DFT results

Crystal, System, Theory, DOS near EF (about ±0.4 eV) [states/eV per atom]
G-phase Hf6Ni16Ge7, "As(Ge) (site 2 of 2), 1 of 7 replaced", GGA-PBE, 0.568